When Au2CaO4 (space group I41/a) is calculated with DD-r2SCANH with spin-orbit coupling, the Eg^dir − Eg (DD-r2SCANH) is 0.00 eV.
We ran DD-r2SCANH with spin-orbit coupling on alumotantite (TaAlO4) and found that its Eg^dir − Eg (DD-r2SCANH) is 0.04 eV.
When Sn7CdBa8O16 (space group Cm) is calculated with DD-r2SCANH with spin-orbit coupling, the Eg^dir − Eg (DD-r2SCANH) is 0.29 eV.
When uzonite (As4S5) is calculated with DD-r2SCANH with spin-orbit coupling, the Eg^dir − Eg (DD-r2SCANH) is 0.25 eV.
We ran DD-r2SCANH with spin-orbit coupling on Al2MoO6 (space group P42/mnm) and found that its Eg^dir − Eg (DD-r2SCANH) is 0.00 eV.
We ran DD-r2SCANH with spin-orbit coupling on α-NaFeO2-type HfSrN2 (space group R-3m) and found that its Eg^dir − Eg (DD-r2SCANH) is 0.62 eV.
When Ba2S3 (space group I41md) is calculated with DD-r2SCANH with spin-orbit coupling, the Eg^dir − Eg (DD-r2SCANH) is 0.00 eV.
When SnZr3O8 (space group P-43m) is calculated with DD-r2SCANH with spin-orbit coupling, the Eg^dir − Eg (DD-r2SCANH) is 0.05 eV.